Computed values

| compound | system | method | remark | result |
|---|---|---|---|---|
| vapor-phase ligand metathesis of PtF$_6$ with In(CH$_3$)$_3$ giving Pt(CH$_3$)F$_5$ and In(CH$_3$)$_2$F | - | PBE0-D3(BJ)//ωB97X-D3(BJ) | not checked against measurements; a species has a lower, rearranged form; strong spin-orbit coupling is left out; a species is a high-lying triplet, not what would really form | H(products) − H(reactants) at 298 K -214.6 kJ mol⁻¹ |
| the gas-phase ligand exchange In(CH3)3 + Al(N(CH3)2)3 → In(N(CH3)2)(CH3)2 + Al(N(CH3)2)2(CH3) | - | ωB97M-V//ωB97X-D3(BJ) | not checked against measurements | H(products) − H(reactants) at 298 K 36.2 kJ mol⁻¹; Δ$_r$G(100 °C, 1 bar) 33.9 kJ mol⁻¹; Δ$_r$G(200 °C, 1 bar) 33.1 kJ mol⁻¹; Δ$_r$G(300 °C, 1 bar) 32.4 kJ mol⁻¹; Δ$_r$G(400 °C, 1 bar) 31.6 kJ mol⁻¹ |
| gas-phase reaction MoOF4 + Si(OOH)(OSiH3)3 → Mo(OOSi(OSiH3)3)(OH)F4 | second reactant: a molecular model of a hydroperoxide; surface modeled: silica | ωB97M-V//ωB97X-D3(BJ) | not checked against measurements; the new group bends back onto the metal, which a surface may not allow | H(products) − H(reactants) at 298 K 15.6 kJ mol⁻¹ |
| oxidative addition step Ir(acac)(CO)$_2$ (g) + HBr (g) → IrH(acac)Br(CO)$_2$ (g) | acac: acetylacetonate | PBE0-D3(BJ)//ωB97X-D3(BJ) | the same calculation in ωB97M-V missed its lab check on transition metals' reaction enthalpies; the path may end in a higher isomer of the product | H(products) − H(reactants) at 298 K -60.5 kJ mol⁻¹ |
| gas-phase formation of Zn(SiCl$_3$)(C$_2$H$_5$) and SiCl$_3$CH$_2$CH$_3$ from Zn(C$_2$H$_5$)$_2$ and Si$_2$Cl$_6$ by silylation | - | CCSD(T)//ωB97X-D3(BJ) | not checked against measurements | H(products) − H(reactants) at 298 K -72.4 kJ mol⁻¹ |
| gas-phase abstraction Ir(EtCp)(CO)2 + O → Ir(cyclo[C(CH2CH2)CHCHCHCH])(CO)2 + OH | - | ωB97M-V//ωB97X-D3(BJ) | this method missed its lab check on transition metals' reaction enthalpies | H(products) − H(reactants) at 298 K -6.1 kJ mol⁻¹; Δ$_r$G(100 °C, 1 bar) -17.7 kJ mol⁻¹; Δ$_r$G(200 °C, 1 bar) -21.3 kJ mol⁻¹; Δ$_r$G(300 °C, 1 bar) -25.1 kJ mol⁻¹; Δ$_r$G(400 °C, 1 bar) -28.9 kJ mol⁻¹ |
| vapor-phase ligand metathesis of TaH$_2$(CH$_3$O)$_3$ with AlH$_3$ giving TaH$_3$(CH$_3$O)$_2$ and AlH$_2$(CH$_3$O) | - | ωB97M-V//ωB97X-D3(BJ) | not checked against measurements | H(products) − H(reactants) at 298 K 1.8 kJ mol⁻¹; Δ$_r$G(100 °C, 1 bar) -8.9 kJ mol⁻¹; Δ$_r$G(200 °C, 1 bar) -11.9 kJ mol⁻¹; Δ$_r$G(300 °C, 1 bar) -14.8 kJ mol⁻¹; Δ$_r$G(400 °C, 1 bar) -17.8 kJ mol⁻¹ |
| homogeneous gas-phase protolytic reaction between RhCl3 and PH3 producing Rh(PH2)Cl2 and HCl | - | ωB97M-V//ωB97X-D3(BJ) | this method missed its lab check on transition metals' reaction enthalpies; a ground state's spin is unsure | H(products) − H(reactants) at 298 K -70.7 kJ mol⁻¹; Δ$_r$G(100 °C, 1 bar) -73.3 kJ mol⁻¹; Δ$_r$G(200 °C, 1 bar) -74.4 kJ mol⁻¹; Δ$_r$G(300 °C, 1 bar) -75.8 kJ mol⁻¹; Δ$_r$G(400 °C, 1 bar) -77.3 kJ mol⁻¹ |
| gas-phase insertion reaction of SiHCl with TiCl$_4$ giving Ti(SiHCl$_2$)Cl$_3$ | - | ωB97M-V//ωB97X-D3(BJ) | this method missed its lab check on transition metals' reaction enthalpies | H(products) − H(reactants) at 298 K -127.4 kJ mol⁻¹; Δ$_r$G(100 °C, 1 bar) -70.1 kJ mol⁻¹; Δ$_r$G(200 °C, 1 bar) -53.2 kJ mol⁻¹; Δ$_r$G(300 °C, 1 bar) -36.3 kJ mol⁻¹; Δ$_r$G(400 °C, 1 bar) -19.3 kJ mol⁻¹ |
| the gas-phase protolysis WOCl4 + PH3 → WO(PH2)Cl3 + HCl | - | CCSD(T)//ωB97X-D3(BJ) | the same calculation in ωB97M-V missed its lab check on transition metals' reaction enthalpies | H(products) − H(reactants) at 298 K 52.0 kJ mol⁻¹ |
| Pt(CH$_3$)$_2$(CO) + H$_2$O → PtH(CH$_3$)$_2$(OH)(CO) (gas phase, oxidative addition) | - | PBE0-D3(BJ)//ωB97X-D3(BJ) | the same calculation in ωB97M-V missed its lab check on transition metals' reaction enthalpies; a species has a lower, rearranged form | H(products) − H(reactants) at 298 K 51.3 kJ mol⁻¹ |
| gas-phase ligand exchange Co(Me-amd)2 + BH3 → CoH(Me-amd) + BH2N(C(CH3)(NCH3))(CH3) | Me-amd: N,N'-dimethylacetamidinate | ωB97M-V//ωB97X-D3(BJ) | not checked against measurements | H(products) − H(reactants) at 298 K -2.9 kJ mol⁻¹; Δ$_r$G(100 °C, 1 bar) -21.0 kJ mol⁻¹; Δ$_r$G(200 °C, 1 bar) -26.3 kJ mol⁻¹; Δ$_r$G(300 °C, 1 bar) -31.6 kJ mol⁻¹; Δ$_r$G(400 °C, 1 bar) -37.0 kJ mol⁻¹ |